{"formula": "defect chalcopyrite cadmium indium selenide", "sg": "I-4, No. 82", "xc": "DFT-r2SCAN", "C33 [GPa]": 43.84, "C44 [GPa]": 23.04, "ν (Hill average)": 0.280, "vL (polycrystal) [km s⁻¹]": 3.095, "transverse sound velocity vt of the polycrystalline aggregate [km s⁻¹]": 1.712, "Debye temperature from elastic wave velocities [K]": 184.0}
{"formula": "delafossite silver gallium oxide", "sg": "R-3m, No. 166", "xc": "DFT-r2SCAN", "C33 [GPa]": 450.9, "C44 [GPa]": 14.62, "ν (Hill average)": 0.359}
{"formula": "Ta2In3", "sg": "P4/m, No. 83", "xc": "DFT-PBEsol", "C33 [GPa]": 175.4, "C44 [GPa]": 63.14}
{"formula": "InAl2P3", "sg": "I-4m2", "case": "on the lattice of InAl2As3", "xc": "DFT (LDA)", "C33 [GPa]": 87.16, "C44 [GPa]": 49.05}